DFT results

Ti impurity at the hcp Ru (11$\bar{2}$2)[1$\bar{1}$00] symmetric tilt GB, number of solute atoms per unit GB area = 1.06 nm⁻²
functional: PBEsol
remark: the same calculation in r2SCAN missed its lab check
impurity segregation energy at its preferred segregation site, relative to its preferred site in bulk ruthenium (negative if bound): -0.30 eV